Computed values

At the PET-OMat-S (machine-learned potential) level, W3Ag in Fm-3m shows an E_f of 0.66 eV/atom.

At the RPA@r2SCAN level, CuPd2Pt in P4/mmm shows an E_f of -0.10 eV/atom.

According to rSCAN, Pd3Al in Fm-3m (remark: doubtful: it includes the strain energy of another functional's geometry) has an E_f of -0.59 eV/atom.

At the LDA level, Ni5MnFe2 in Pmmm (remark: doubtful: it includes the strain energy of another functional's geometry) shows an E_f of 0.02 eV/atom.

At the rev-vdW-DF2 level, Sc2Se in P-3m1 shows an E_f of -1.02 eV/atom.

According to r2SCAN, ScCuGa2 in Cmcm has an E_f of -0.53 eV/atom.

At the r2SCAN level, Ga2IrO6 in Pnnm shows an E_f of -1.37 eV/atom.

According to LDA, CoCuK2H6 in P-3m1 (remark: doubtful: it includes the strain energy of another functional's geometry) has an E_f of -0.34 eV/atom.

At the BEEF-vdW level, La2Ag3Ni in Pmm2 shows an E_f of -0.28 eV/atom.

According to HSE06, NbSnPtS6 in P3m1 (remark: doubtful: it includes the strain energy of another functional's geometry) has an E_f of -0.61 eV/atom.

According to MACE-MPA-0 (machine-learned potential), MoV2Ti in Immm has an E_f of -0.05 eV/atom.

According to N12, MnIr3Al2 in P4/mmm (remark: not the ground state; doubtful: it includes the strain energy of another functional's geometry) has an E_f of -0.66 eV/atom.